ErCuGe (P63mc), (11-24) surface | DFT (r2SCAN) | surface energy γ: 1.5 J m⁻²
hexagonal Au<sub>2</sub>InGa<sub>2</sub>(10-10) slab (P6<sub>3</sub>/mmc) | DFT (r2SCAN) | surface energy γ: 0.8 J m⁻²
Sc2AlSi2 (P4/mbm), (211) surface | DFT (r2SCAN) | surface energy γ: 1.4 J m⁻²
hexagonal Y<sub>3</sub>Ni<sub>2</sub>In<sub>3</sub>(30-31) slab (P-62m), no spin | DFT (r2SCAN) | surface energy γ: 1.2 J m⁻²
hexagonal ScV<sub>6</sub>Ge<sub>6</sub>(10-10) slab (P6/mmm) | DFT (r2SCAN) | surface energy γ: 2.0 J m⁻²
tetragonal Ta<sub>3</sub>W<sub>2</sub>(110) slab (I4/mmm) | DFT (r2SCAN) | surface energy γ: 2.9 J m⁻²
tetragonal Sm<sub>2</sub>Ru<sub>5</sub>Ga<sub>9</sub>(102) slab (I4/mmm) | DFT (r2SCAN) | surface energy γ: 1.6 J m⁻²
monoclinic MgSbS<sub>2</sub>Cl(201) slab (C2/m) | r2SCAN+rVV10 | surface energy γ: 0.4 J m⁻²